DFT results

Task: estimate the HSE12 result for the (101) surface of RhCu in I4_1/amd (9.9 Å slab).
Answer: calculated band gap 0.00 eV

Q: What does PBEsol give for YPd4Au3 in Pmma?
A: The lattice constant a is 9.237 Å, the lattice constant b is 5.944 Å and the lattice constant c is 4.841 Å.

Q: What does HSEsol give for the (010) surface of Cs2In2As2O in C2/m (4.3 Å slab)?
A: The calculated band gap is 1.38 eV.

Q: What does PBEsol give for Li2Sr2AsP in Pmc2_1 (remark: doubtful)?
A: The static permittivity is 19.2.

Q: What does TM give for Au substituting for Ag (site 3 of 3) in CoAg in P-3m1 (4.17% Au)?
A: The density of states within about 0.4 eV of the Fermi level is 0.753 states/eV per atom, the spin polarisation near the Fermi level is -56.56 %, the net spin moment of the cell is 40.14 μB and the largest spin moment on one atom is 1.801 μB.

Q: What does HSE06 give for a neutral Au antisite on the Ni site in HfNi4Au in F-43m (24 atoms per supercell)?
A: The density of states within about 0.4 eV of the Fermi level is 0.420 states/eV per atom.

Task: estimate the r2SCAN result for a neutral interstitial H atom in MgSc2InN in P4/mmm (vs. pure elements, 30 atoms/cell).
Answer: defect formation energy 0.23 eV

Q: What does HSE06 give for the (010) surface of Ca3Zn2As4 in C2/m (4.1 Å film)?
A: The calculated band gap is 1.25 eV.

Q: What does LDA give for a neutral In vacancy (site 4 of 4) in In4Al3P7 in R3m (42-atom cell)?
A: The largest spin moment on one atom is 0.669 μB.

Q: What does PBEsol give for a Cd-on-Al substitution in Fr2AlSb2 in C2/c (1 out of 6) (remark: doubtful: the average over energy may be far from the value at the Fermi level itself, and can even change the other way)?
A: The density of states within about 0.4 eV of the Fermi level is 0.793 states/eV per atom.

Q: What does HSE06 give for the (110) surface of Zr5Ru4Ni in P4/mmm (4.5 Å film) (remark: doubtful)?
A: The density of states within about 0.2 eV of the Fermi level is 0.486 states/eV per atom.

Q: What does HISS give for Zr2InAl in I-4m2?
A: The density of states within about 0.4 eV of the Fermi level is 0.344 states/eV per atom.

Q: What does HSE06 give for SrPbGe in Pnma?
A: The calculated band gap is 0.00 eV.

Q: What does HSE06 give for YbNi2AsP in Fmm2?
A: The volume is 14.9 Å³/atom.

Q: What does r2SCAN give for the (11-20) surface of NiCuSb2 in P-3m1 (8.1 Å slab)?
A: The surface energy is 0.83 J/m2.

Task: estimate the HSE06 result for Co substituting for Au in NbAu2 in P6/mmm (1 in 18).
Answer: density of states within about 0.4 eV of the Fermi level 0.287 states/eV per atom

Q: What does r2SCAN give for the (10-10) surface of Y2Fe3Al in P6_3/mmc (8.9 Å slab)?
A: The density of states within about 0.2 eV of the Fermi level is 0.833 states/eV per atom, the spin polarisation near the Fermi level is -33.90 % and the largest spin moment on one atom is 2.824 μB.

Task: estimate the rev-vdW-DF2 result for a 2D sheet of In5GaSe3S3 in Cm (1 layer thick).
Answer: hole mass (harmonic mean over directions) 2.819 m_e

Q: What does PBEsol give for the (110) surface of HfV2O6 in C2/m (9.7 Å slab)?
A: The net moment is 0.22 μB/atom.

Task: estimate the PBEsol result for the (100) surface of PtSn2 in P2_1/c (12.1 Å slab).
Answer: work function 4.33 eV

Task: estimate the HSE06 result for a (010)-oriented film of Ir2MnTe6 (approximately 8 Å thick, indexed in the ordered unit cell, with Ru on the outermost Ir sites) (remark: doubtful).
Answer: work function 4.81 eV

Task: estimate the optB88-vdW result for Ta4Mo3 in R-3m.
Answer: density of states within about 0.2 eV of the Fermi level 0.705 states/eV per atom

Task: estimate the PET-OMAD-S (machine-learned potential) result for an Ag-on-Cu substitution in MgCu2SiS4 in Pmn2_1 (1 out of 8).
Answer: substitution energy 0.44 eV

Task: estimate the BEEF-vdW result for a Se-on-Li substitution in antifluorite Li2O (1 out of 16) (remark: doubtful: it includes the strain energy of another functional's geometry).
Answer: substitution energy 5.31 eV